| Crystal | Space group | Theory | Lowest Γ-point phonon frequency excluding acoustic modes (imaginary reported as negative) [cm⁻¹] |
|---|---|---|---|
| L12 Ni3Ge | Pm-3m | MACE-MPA-0 (machine-learned potential) | 152.1 |